Ti₄CrMn₅ (P4/mmm, #123)
functional: r2SCAN meta-GGA
average net Bader charge per Ti atom: 1.08 e
average net Bader charge per Cr atom: 0.17 e
average net Bader charge per Mn atom: -0.90 e

P₅N₅Br₁₀ (P1̄, #2)
functional: r2SCAN+rVV10
average net Bader charge per P atom: 2.76 e
average net Bader charge per N atom: -2.12 e
average net Bader charge per Br atom: -0.32 e

NpTeO₆ (R3̄, #148)
functional: r2SCAN meta-GGA
average net Bader charge per Np atom: 2.96 e
average net Bader charge per Te atom: 3.52 e
average net Bader charge per O atom: -1.08 e

PdPtZnAl (F4̄3m, #216)
functional: r2SCAN meta-GGA
average net Bader charge per Pd atom: -0.86 e
average net Bader charge per Pt atom: -1.74 e
average net Bader charge per Zn atom: 0.58 e
average net Bader charge per Al atom: 2.02 e

Ho₂NiB₄O₁₀ (P2₁/c, #14)
functional: r2SCAN+U
average net Bader charge per Ho atom: 2.25 e
average net Bader charge per Ni atom: 1.31 e
average net Bader charge per B atom: 2.43 e
average net Bader charge per O atom: -1.55 e

NiIr₃ (Pmmm, #47)
functional: r2SCAN meta-GGA
average net Bader charge per Ni atom: 0.32 e
average net Bader charge per Ir atom: -0.11 e

SrCa₂Ag₉ (R3̄m, #166)
functional: r2SCAN meta-GGA
average net Bader charge per Sr atom: 1.41 e
average net Bader charge per Ca atom: 1.37 e
average net Bader charge per Ag atom: -0.46 e

Sc₁₂TiIn₃ (P4/mmm, #123)
functional: r2SCAN meta-GGA
average net Bader charge per Sc atom: 0.84 e
average net Bader charge per Ti atom: -2.24 e
average net Bader charge per In atom: -2.40 e

Sr₃In₉Al₂ (Immm, #71)
functional: r2SCAN meta-GGA
average net Bader charge per Sr atom: 1.34 e
average net Bader charge per In atom: -0.46 e
average net Bader charge per Al atom: 0.05 e

Mg₁₄ZrBi (P6̄m2, #187)
functional: r2SCAN meta-GGA
average net Bader charge per Mg atom: 0.56 e
average net Bader charge per Zr atom: -5.13 e
average net Bader charge per Bi atom: -2.60 e

Sc₆P₂Te₃Se (C2/m, #12)
functional: r2SCAN meta-GGA
average net Bader charge per Sc atom: 1.60 e
average net Bader charge per P atom: -2.06 e
average net Bader charge per Te atom: -1.32 e
average net Bader charge per Se atom: -1.53 e

BaY₂Zn₆ (P6/mmm, #191)
functional: r2SCAN meta-GGA
average net Bader charge per Ba atom: 1.05 e
average net Bader charge per Y atom: 1.62 e
average net Bader charge per Zn atom: -0.72 e

CdAl₂Se₂S₂ (C2, #5)
functional: r2SCAN meta-GGA
average net Bader charge per Cd atom: 0.90 e
average net Bader charge per Al atom: 2.29 e
average net Bader charge per Se atom: -1.31 e
average net Bader charge per S atom: -1.42 e

Hf₄NbN₅ (I4/m, #87)
functional: r2SCAN meta-GGA
average net Bader charge per Hf atom: 2.10 e
average net Bader charge per Nb atom: 1.48 e
average net Bader charge per N atom: -1.97 e

Sr₃Ti₂O₆ (Immm, #71)
functional: r2SCAN+U
average net Bader charge per Sr atom: 1.56 e
average net Bader charge per Ti atom: 1.90 e
average net Bader charge per O atom: -1.42 e

SbKr₃F₁₁ (P1̄, #2)
functional: r2SCAN+rVV10
average net Bader charge per Sb atom: 3.39 e
average net Bader charge per Kr atom: 1.03 e
average net Bader charge per F atom: -0.59 e